{"formula": "AlPS4", "sg": "I222", "xc": "SevenNet-0 (machine-learned potential)", "remark": "doubtful: it includes the strain energy of another functional's geometry", "energy of formation [eV per atom]": -0.58}
{"formula": "GeSi3O8", "sg": "C2/m", "case": "-1% uniaxial strain along [001]", "xc": "SevenNet-l3i5 (machine-learned potential)", "volume [Å³ per atom]": 8.4}
{"formula": "Ge3N4", "sg": "I-43d", "xc": "DFT (PBE)", "remark": "doubtful: it includes the strain energy of another functional's geometry", "energy of formation [eV per atom]": 0.08, "measured": "Ge3N4 (phase not stated): formation enthalpy = -65.3 kJ/mol (298 K)"}
{"formula": "Ga3As2Sb", "sg": "Imm2", "case": "-3% biaxial strain in the (100) plane", "xc": "MACE-MPA-0+D3(BJ) (machine-learned potential)", "volume [Å³ per atom]": 23.7}
{"formula": "Ga2AlP2As", "sg": "P3m1", "xc": "GFN1-xTB (tight binding)", "bulk modulus [GPa]": 65}
{"formula": "hcp zirconium", "xc": "r2SCAN meta-GGA", "density of states within about 0.2 eV of the Fermi level [states/eV per atom]": 0.844, "mean Fermi velocity [10⁵ m/s]": 3.418, "energy relative to the bcc structure [meV/atom]": -117.2}
{"formula": "CsInMoWO8", "sg": "P3m1", "xc": "CHGNet 0.3.0 (machine-learned potential)", "volume [Å³ per atom]": 22.0}
{"formula": "HfZr2Se6", "sg": "P-3m1", "xc": "DFT-LDA", "density [g/cm³]": 6.955, "mean distance to the nearest neighbour [Å]": 2.744, "lattice constant a [Å]": 4.300, "lattice constant c [Å]": 12.45, "mean distance from the Se site to its 4 nearest neighbours [Å]": 2.803}
{"formula": "FePtNi2", "sg": "R-3m", "case": "+0.5% uniaxial strain along [0001]", "xc": "SevenNet-l3i5 (machine-learned potential)", "volume [Å³ per atom]": 12.5}
{"formula": "NbSi4C5", "sg": "R3m", "xc": "DFT (PBE)", "energy of formation [eV per atom]": -0.10}
{"formula": "B2NP", "sg": "P3m1", "xc": "GFN1-xTB (tight binding)", "transverse speed of sound in a polycrystal [km/s]": 7.519, "elastic Debye temperature [K]": 1187}
{"formula": "SnSi2CGe2", "sg": "I-4m2", "xc": "DFT (PBEsol)", "lattice constant a [Å]": 3.687, "lattice constant c [Å]": 16.63, "density [g/cm³]": 4.879, "mean distance to the nearest neighbour [Å]": 2.241}